c-boron nitride, pair made of sulfur at the nitrogen position and silicon at the boron position, energetically preferred configuration in each charge state / HSE06 hybrid DFT (remark: the pair may not be bound; not checked against measurements) / donor level (0/+) above E_v: 4.72 eV / pressure derivative of the (+1/0) level position above the valence-band maximum: 13 meV/GPa / d[E_C − ε(+1/0)]/dP: -9 meV/GPa